DFT results

PBEsol+DMFT at 600 K with a fixed double counting run on Co3Ni20B6 in Fm-3m, double counting: fixed, bands: pbesol, kelvin: 600 finished: proportion of states on the magnetic ions at the poorer edge of the DMFT band gap, defined as 0 if the gap is absent or set by a broad band = 0.00 %